Relaxed structures from a DFT study of the aqueous equilibrium [B(C2H4NO2)(OH)2] + C2H5NO2 ⇌ [B(C2H4NO2)(C2H5NO2)(OH)2]; ligand, in any protonation state: glycinate

They can include metastable forms and fragments. Learned potentials proposed many of the starting structures.

A dissolved species (1 B, 4 C, 11 H, 2 N and 6 O atoms, singlet), relaxed in B3LYP-D4 in a continuum of water:
24
pbc="F F F"
B -1.387 -0.796 -0.823
N 0.757 2.339 0.821
C 1.181 2.085 -0.577
C 0.475 0.896 -1.204
O -0.541 0.456 -0.516
O 0.867 0.444 -2.274
H 0.96 1.515 1.446
H 1.25 3.157 1.202
H 0.971 2.979 -1.182
H 2.263 1.904 -0.588
N -0.599 -1.991 -0.062
C -0.201 -1.734 1.347
C 1.102 -0.923 1.388
O 1.191 -0.011 2.264
O 1.982 -1.217 0.547
H -1.204 -2.819 -0.108
H 0.249 -2.236 -0.59
H -0.021 -2.695 1.852
H -1.013 -1.211 1.862
O -2.639 -0.677 -0.154
O -1.488 -1.067 -2.217
H -0.662 -0.833 -2.672
H -3.242 -0.1 -0.644
H -0.251 2.533 0.882

A dissolved species (1 B, 4 C, 9 H, 2 N and 5 O atoms, singlet), relaxed in B3LYP-D4 in a continuum of water:
21
pbc="F F F"
B -0.826 -0.168 0.826
N -0.757 1.334 0.311
C -0.207 1.656 -1.039
C 1.327 1.719 -1.1
O 1.806 2.115 -2.186
O 1.985 1.377 -0.075
H -0.262 1.895 1.018
H -1.727 1.674 0.344
H -0.568 0.904 -1.754
H -0.604 2.632 -1.346
N 0.653 -0.78 0.927
C 0.739 -1.885 -0.057
C -0.625 -1.944 -0.72
O -1.429 -1.01 -0.238
O -0.951 -2.735 -1.582
H 0.839 -1.104 1.881
H 1.342 -0.021 0.702
H 1.508 -1.678 -0.814
H 0.966 -2.843 0.429
O -1.537 -0.131 2.04
H -1.671 -1.006 2.432

A dissolved species (1 B, 4 C, 11 H, 2 N and 6 O atoms, singlet), relaxed in B3LYP-D4 in a continuum of water:
24
pbc="F F F"
B -1.292 0.709 -1.111
N 1.636 1.026 1.674
C 2.267 0.881 0.339
C 1.237 0.689 -0.76
O 0.026 1.007 -0.4
O 1.573 0.267 -1.861
H 2.352 1.067 2.41
H 0.992 0.213 1.871
H 2.867 1.776 0.122
H 2.933 0.009 0.358
N -1.88 -0.556 -0.248
C -1.122 -1.831 -0.254
C -0.084 -1.917 0.875
O 0.759 -2.837 0.786
O -0.165 -1.07 1.814
H -2.826 -0.722 -0.607
H -1.994 -0.267 0.733
H -0.629 -1.958 -1.226
H -1.822 -2.669 -0.121
O -2.188 1.807 -0.949
O -1.155 0.352 -2.479
H 1.077 1.886 1.737
H -2.32 2.061 -0.025
H -0.245 0.078 -2.677

A dissolved species (1 B, 4 C, 9 H, 2 N and 5 O atoms, singlet), relaxed in B3LYP-D4 in a continuum of water:
21
pbc="F F F"
B 0.382 -1.058 0.281
N 1.301 -0.09 -0.578
C 1.867 0.909 0.362
C 1.208 0.627 1.7
O 0.405 -0.423 1.623
O 1.386 1.267 2.717
H 2.034 -0.623 -1.057
H 0.705 0.377 -1.307
H 2.955 0.796 0.455
H 1.64 1.933 0.037
N -1.13 -0.991 -0.242
C -1.918 0.274 -0.146
C -1.617 1.297 -1.251
O -0.67 1.056 -2.056
O -2.352 2.309 -1.262
H -1.15 -1.33 -1.213
H -1.638 -1.71 0.29
H -1.725 0.731 0.833
H -2.985 0.02 -0.195
O 0.882 -2.373 0.216
H 0.422 -2.997 0.795

A dissolved species with 12 outer waters (1 B, 4 C, 35 H, 2 N and 18 O atoms, singlet), relaxed in B3LYP-D4 in a continuum of water:
60
pbc="F F F"
B 0.294 -1.413 -0.815
N 2.131 1.893 0.797
C 2.899 1.385 -0.359
C 2.263 0.169 -1.006
O 1.134 -0.187 -0.467
O 2.814 -0.394 -1.948
H 1.979 1.143 1.492
H 2.676 2.637 1.288
H 2.988 2.183 -1.11
H 3.909 1.111 -0.027
N 0.87 -2.588 0.127
C 0.982 -2.261 1.569
C 2.263 -1.468 1.846
O 2.182 -0.497 2.669
O 3.306 -1.821 1.26
H 0.223 -3.388 -0.013
H 1.79 -2.898 -0.208
H 1.036 -3.194 2.15
H 0.091 -1.707 1.882
O -1.046 -1.178 -0.395
O 0.403 -1.786 -2.195
H 1.301 -1.637 -2.535
H -1.622 -0.895 -1.14
H 1.199 2.265 0.502
O -5.07 -0.258 -1.129
H -4.838 0.076 -0.224
H -5.637 0.427 -1.513
O -2.724 -0.544 -2.493
H -3.604 -0.469 -2.045
H -2.634 -1.469 -2.802
O -0.143 0.484 3.616
H 0.092 1.335 4.014
H 0.715 0.105 3.287
O 3.938 3.415 2.336
H 4.156 2.555 2.779
H 3.586 3.982 3.038
O -0.944 1.626 -2.701
H -0.776 1.952 -1.788
H -1.55 0.861 -2.604
O -0.433 2.631 -0.132
H -0.953 2.02 0.46
H -0.791 3.518 0.02
O -1.773 -3.189 -2.94
H -1.721 -3.662 -3.784
H -0.902 -2.729 -2.833
O -1.175 -4.569 -0.544
H -1.443 -4.194 -1.413
H -0.882 -5.471 -0.741
O 4.388 0.92 3.363
H 3.618 0.358 3.077
H 5.166 0.502 2.963
O -1.658 0.768 1.358
H -1.136 0.668 2.194
H -1.389 0.009 0.775
O -4.365 0.559 1.389
H -3.38 0.671 1.432
H -4.73 1.425 1.626
O -2.214 3.6 -4.118
H -1.782 2.884 -3.587
H -3.078 3.728 -3.698
